Computed values

At the PET-OMAD-S (machine-learned potential) level, Pb₃ZnSSe₃ (Amm2) shows an elastic Debye temperature θD of 158.8 K. According to PET-OMAD-S (machine-learned potential), WSi₃C₄ (Cm) has a frequency of the lowest Γ-point optical mode (negative values denote imaginary frequencies) of 123.6 cm⁻¹. According to PBEsol, neutral Ti_Be (12-fold site) in Be₁₂Ti (C2/m) (26-site supercell) has a DOS near EF (about ±0.4 eV) of 0.230 states/eV per atom. According to HISS, the Ir₂Ni (001) surface (Pnma) (slab thickness = 3.9 Å) has a net spin moment of 0.67 Bohr magnetons per atom. According to HISS, the Ti₅In₂Sn (100) surface (I4/mmm) (slab thickness = 10.3 Å) has a calculated band gap of 0.00 eV. According to r2SCAN, the FeBiO₄ (110) surface (I4₁md) (slab thickness = 7.3 Å) has a DOS near EF (about ±0.2 eV) of 0.252 states/eV per atom, an electron spin polarization in an energy window around EF of 82.46 % and a largest on-site spin moment of 2.894 μ_B. At the r2SCAN level, Rb2Mn3Se4 (Ibam) (remark: not the ground state) shows a unit-cell parameter a of 6.214 Å, a b-axis lattice constant of 11.85 Å and a c of 14.27 Å. According to LDA, the MgCdS₂ (010) surface (Pmc2₁) (slab thickness = 7.0 Å) has an IP of 6.56 eV.